DFT results

the reaction NbCl5* → NbCl4* + Cl* on Si-terminated NbSi2(10-12) precovered with 7.8 Cl per nm², 1.53 nm² cell by rev-vdW-DF2 (remark: the layer has a lower arrangement that the search missed; the saddle has no imaginary mode on a rigid slab; the surface itself rearranges; the layer rearranges into a higher form than its reference, and a lower one may exist) => Nb-Cl separation at the saddle point for the dissociating bond 3.32 Å, total net Bader charge of the adsorbed species in the TS geometry -1.10 e, ZPE(TS) − ZPE(reactant state) 0.02 eV